DFT results

Crystal, Theory, Isotropic shear modulus [GPa], Orientation-averaged Young's modulus [GPa], Poisson's ratio (polycrystalline average), Elastic constant C11 [GPa], Elastic constant C12 [GPa], Elastic constant C13 [GPa]
D024 Ni₃Ti, RPBE, 92.8, 237, 0.277, 312, 120, 99.1